Formula & System & Theory & Remark & Result \\
\hline
1L-W$_{0.25}$Mo$_{0.75}$Te$_{2}$/1L-WS$_{2}$ & - & r2SCAN+rVV10 with HSE06 band edges & this method failed a lab check: barrier for holes & valence band offset E$_{v}$(WS2) − E$_{v}$(W0.25Mo0.75Te2) -0.845 eV \\
Fm-3m Co2FeGa(100) on C2/m Al2O3(100) & - & r2SCAN+rVV10 & - & minimum atom–atom distance between film and substrate 2.10 Å; interface dipole potential 1.12 eV \\
cubic BaF$_{2}$ (111)/body-centered cubic W (111) & - & r2SCAN+rVV10 & this method missed its lab check & out-of-plane static permittivity of the film's bulk crystal 7.33; bulk high-frequency dielectric constant of the film material along the film normal 2.30 \\
Hg$_{0.375}$Mg$_{0.625}$S$_{0.8125}$Se$_{0.1875}$/CdS heterojunction on a (001) InP substrate & - & HSE06 with spin–orbit coupling & - & conduction band offset E$_{c}$(CdS) − E$_{c}$(Hg$_{0.375}$Mg$_{0.625}$S$_{0.8125}$Se$_{0.1875}$) -0.131 eV; valence band offset E$_{v}$(Hg$_{0.375}$Mg$_{0.625}$S$_{0.8125}$Se$_{0.1875}$) − E$_{v}$(CdS) 0.080 eV; theoretical E$_{g}$(Hg$_{0.375}$Mg$_{0.625}$S$_{0.8125}$Se$_{0.1875}$) 2.143 eV; theoretical E$_{g}$(CdS) 2.092 eV \\
CsCl-type ErMg (110)/chalcopyrite-type ZnSnSb$_{2}$ (110) & - & r2SCAN+rVV10 & this method failed a lab check: work of separation & ideal work of separation 1.87 J m-2 \\
monolayer MoS2 on Ti3C2Cl2 & - & r2SCAN+rVV10 & - & ideal work of separation (unrelaxed) 0.306 J m-2; interlayer spacing at the contact 3.191 Å; WF of the contact 4.537 eV; VL shift on addition of the two-dimensional layer 0.180 eV \\
interface between Ag (001) and Ca-terminated CaSnO$_{3}$ (010) & - & r2SCAN+rVV10 & - & metal–substrate distance 2.51 Å \\
crystalline CrNb/amorphous Al$_{2}$O$_{3}$ stack, with 7 O/nm² at the interface & - & r2SCAN & a learned potential made the glass & metal work function after separation from the dielectric 4.713 eV; work of separation W$_{sep}$ without relaxation 2.730 J m-2 \\
interface between ZrRh$_{3}$ and AlGaN$_{2}$ (0001) & - & r2SCAN with HSE06 band edges & this method failed its lab check & n-SBH 2.13 eV; p-SBH 2.06 eV \\
Si→P substitution at the IrSi(001)/Si(111) junction interface & sheet concentration of 1.3×10¹⁴ atoms/cm² & HSE06 & the contact is strongly strained; an idealized interface; the same calculation in r2SCAN failed its lab check & substitutional impurity energy in the bulk of the silicon, referenced to the principal interfacial site 0.86 eV; site energy when replacing a host atom in the third silicon atomic layer, with the main interface site taken as zero 0.39 eV; total energy with the impurity replacing Si in the first atomic layer of Si minus that with it at the main interface site 0.00 eV; ΔE (substituting for Si in bulk IrSi, relative to the main interface site) 0.65 eV \\
Nb on α-Ga2O3(11-20) & - & r2SCAN with HSE06 band edges & this method failed its lab check & n-SBH 0.35 eV; p-SBH 4.28 eV \\
Pa-3 PdAs2(100) on F-43m HfPdSn(100) & - & r2SCAN+rVV10 with HSE06 band edges & this method failed a lab check: a barrier's change between two metals on one substrate & n-SBH 0.12 eV; p-SBH 0.46 eV \\
Fm-3m CoSi2(110) on P-1 Mg2V2O7(001) & - & r2SCAN+rVV10 & this method failed a lab check: work of separation & ideal work of separation 0.86 J m-2 \\
orthorhombic Ru$_{5}$Si$_{3}$ (010)/α-CaF$_{2}$ (110) & - & r2SCAN+rVV10 & this method failed a lab check: work of separation & ideal work of separation 1.05 J m-2 \\
bct In (101)/orthorhombic GeSe (100) & - & r2SCAN+rVV10 & this method failed a lab check: work of separation & ideal work of separation 0.54 J m-2 \\
amorphous Mg$_{0.3}$Sr$_{0.7}$O/GaN & - & r2SCAN with hybrid band edges & a learned potential made the glass; this method failed a lab check: barrier for electrons & conduction-band offset ΔE$_{c}$ (Mg0.3Sr0.7O relative to GaN) 1.192 eV \\
amorphous NbN$_{0.45}$O$_{1.82}$/GaN & - & r2SCAN with hybrid band edges & a learned potential made the glass; this method failed a lab check: barrier for electrons & conduction-band offset ΔE$_{c}$ (NbN0.45O1.82 relative to GaN) 0.322 eV \\
interface between ReB$_{2}$ and β-Ga$_{2}$O$_{3}$ ($\bar{2}$01) & - & r2SCAN & - & specific interfacial energy 0.81 J m-2 \\
In$_{0.3125}$Ga$_{0.6875}$As$_{0.4375}$P$_{0.5625}$/In$_{0.25}$Al$_{0.75}$As$_{0.4375}$P$_{0.5625}$ heterojunction on a (001) Al$_{0.375}$Ga$_{0.625}$As substrate & - & HSE06 with spin–orbit coupling & - & conduction band offset E$_{c}$(In$_{0.25}$Al$_{0.75}$As$_{0.4375}$P$_{0.5625}$) − E$_{c}$(In$_{0.3125}$Ga$_{0.6875}$As$_{0.4375}$P$_{0.5625}$) 0.070 eV; valence band offset E$_{v}$(In$_{0.3125}$Ga$_{0.6875}$As$_{0.4375}$P$_{0.5625}$) − E$_{v}$(In$_{0.25}$Al$_{0.75}$As$_{0.4375}$P$_{0.5625}$) 0.407 eV; theoretical E$_{g}$(In$_{0.3125}$Ga$_{0.6875}$As$_{0.4375}$P$_{0.5625}$) 1.538 eV; theoretical E$_{g}$(In$_{0.25}$Al$_{0.75}$As$_{0.4375}$P$_{0.5625}$) 2.015 eV \\
interface between VSb$_{2}$ and GaN (0001) & - & r2SCAN & - & specific interfacial energy 1.40 J m-2 \\
hexagonal TaB$_{2}$ (10$\bar{1}$2)/cubic Ta$_{3}$Al$_{2}$C (100) & - & r2SCAN+rVV10 & - & ideal work of separation 4.19 J m-2; minimum atom–atom distance between film and substrate 1.51 Å; ΔΦ (TaB$_{2}$ relative to Ta$_{3}$Al$_{2}$C) 0.01 eV \\
Pnma Bi2S3(100) on Pnma Sb2S3(100) & - & r2SCAN+rVV10 & - & ideal work of separation 0.52 J m-2; minimum atom–atom distance between film and substrate 3.32 Å; interface dipole potential 0.07 eV \\
interface between Ti$_{5}$Si$_{3}$ and CdSe (0001) & - & r2SCAN & - & specific interfacial energy -0.27 J m-2 \\
P63/mmc Er(10-10) on P41212 SiO2(001) & - & r2SCAN+rVV10 with HSE06 band edges & this method failed a lab check: a barrier's change between two metals on one substrate; 4f levels left out & n-SBH 2.12 eV; p-SBH 5.44 eV \\
orthorhombic PtSi (100)/orthorhombic perovskite BaPbO$_{3}$ (110) & - & r2SCAN+rVV10 & - & minimum atom–atom distance between film and substrate 1.56 Å; interface dipole potential -0.26 eV \\
hexagonal MoP (10$\bar{1}$0)/cubic MgSe$_{2}$ (100) & - & r2SCAN+rVV10 & this method failed a lab check: work of separation & ideal work of separation 0.67 J m-2 \\
interface between TiNi$_{2}$Ga and N-terminated diamond (001) & - & r2SCAN & - & specific interfacial energy 2.44 J m-2 \\
cubic RbCl (100) covered by monoclinic ZrO$_{2}$ (11$\bar{1}$) & - & r2SCAN+rVV10 with HSE06 band edges & - & valence band offset E$_{v}$(ZrO$_{2}$) − E$_{v}$(RbCl) 0.06 eV; conduction band offset E$_{c}$(ZrO$_{2}$) − E$_{c}$(RbCl) -1.03 eV \\
Zn(0001) on ThO2(111) (fluorite structure) & - & r2SCAN+rVV10 with HSE06 band edges & - & n-SBH 2.32 eV \\
1L-W$_{0.5}$Mo$_{0.5}$Te$_{2}$/1L-PtSSe & - & r2SCAN+rVV10 with HSE06 band edges & this method failed a lab check: barrier for holes & valence band offset E$_{v}$(PtSSe) − E$_{v}$(W0.5Mo0.5Te2) -1.066 eV \\
R-3 Zn2SiO4(11-20) on P42/mnm GeO2(100) & - & r2SCAN+rVV10 with HSE06 band edges & - & valence band offset E$_{v}$(Zn$_{2}$SiO$_{4}$) − E$_{v}$(GeO$_{2}$) 0.64 eV; conduction band offset E$_{c}$(Zn$_{2}$SiO$_{4}$) − E$_{c}$(GeO$_{2}$) 1.75 eV \\
tetragonal W$_{2}$B (001)/rhombohedral La$_{4}$Ti$_{3}$O$_{12}$ (10$\bar{1}$4) & - & r2SCAN+rVV10 & - & minimum atom–atom distance between film and substrate 1.97 Å; interface dipole potential 2.79 eV \\